First-principles data

We ran linear response in PBEsol on CoRuAl2 [Fm-3m] and found that its electron-phonon coupling parameter λ$_{el}$-ph is 0.17.
We ran DFT (r2SCAN) on CuAl$_8$ [I4/mmm] and found that its volume per atom is 15.3 Å^3/atom.
When Cs2NaAlSb2 [Ibam] is calculated with DFT (r2SCAN), the electronic dielectric constant is 6.53, the lowest optical phonon frequency at Γ is 46 cm^-1 and the maximum phonon frequency ω$_{max}$ at Γ (with NAC) is 280 cm^-1.
When KBaP [P6$_3$/mmc] is calculated with r²SCAN+rVV10, the formation energy is -0.91 eV per atom.